Computed values

r2SCAN+SOC predicts that the indium iridium selenide InIrSe$_3$ (space group R$\bar{3}$, rhombohedral) (remark: The undoped crystal's own electrons and holes change the coefficient by 10 μV/K or more up to 10¹⁸ per cm³ at 300 K, up to 10²⁰ at 600 K and up to 10²⁰ at 900 K, and the second set's often at heavier doping and lower temperature too. Those values, of which some even have their sign reversed, hang on the gap, and on giving electrons and holes the same relaxation time. r2SCAN usually makes a gap too narrow. HSE06 gives these bands a gap of 0.73 eV) has a carrier concentration n = p in the undoped material at 300 K of 5.9e+16 cm^-3, a carrier concentration n = p in the undoped material at 600 K of 3.3e+18 cm^-3 and a carrier concentration n = p in the undoped material at 900 K of 1.9e+19 cm^-3.